With r2SCAN+rVV10, we obtain for the reaction O-ZnEt* + H2O → O-Zn(OH)* + C2H6 (co-reactant's ligand exchange; following O-H* + ZnEt2 → O-ZnEt* + C2H6; the grafted Zn is bonded to one O and two OH of the surface) on hydroxylated α-Al2O3(0001), with 15.3 bridging OH per nm² (1.37 nm² cell) (remark: the reference surface relaxed to a lower form) a saddle-point distance R(H···C) of the bond formed in the reaction of 1.41 Å, a saddle-point distance R(Zn···O) of the bond formed in the reaction of 2.10 Å, a saddle-point distance R(O···H) of the bond broken in the reaction of 1.29 Å, a saddle-point distance R(Zn···C) of the bond broken in the reaction of 2.15 Å and an imaginary wavenumber of the transition state (lower limit) of 1303 cm-1.